DFT results

Q: What does HSE06 give for Y4RhBr5 in C2/m, no. 12?
A: The calculated bandgap is 0.00 eV.

Task: estimate the r2SCAN+rVV10 result for CuTe2Se2 in C2/c, no. 15.
Answer: dNN(Cu–Se) 2.37 angstrom and dNN(Cu–Te) 2.57 angstrom

Task: estimate the r2SCAN result for BaPt2Zn5 in Immm, no. 71.
Answer: partial DOS of Ba 5d states at EF per eV and Ba atom 0.85, partial DOS of Pt 5d states at EF per eV and Pt atom 0.16 and partial DOS of Zn 3d states at EF per eV and Zn atom 0.008

Q: What does r2SCAN give for Fe5Rh in Cmmm, no. 65?
A: The EFG Vzz (Rh) is 1.51 ×10²¹ V/m² and the asymmetry parameter of the electric field gradient at Rh is 0.71.